Calculated properties

Formula; Symmetry; System; Functional; Nearest-neighbor distance averaged over all atoms [Å]; Minimum first-shell distance around Zr [Å]; Maximum first-shell Zr–neighbour separation r_max [Å]
HfN5Nb2Zr2; R3m, #160; +1% axial strain along [0001] at fixed cross-section; r2SCAN; 2.245; 2.262; 2.318